{"formula": "KInSiS4", "sg": "I-4", "xc": "r2SCAN", "formation energy [eV per atom]": -0.97}